La2Li3AlPb4 (P-4m2, tetragonal); SCAN+rVV10; DOS within ~0.2 eV of E_F: 0.117 states/eV per atom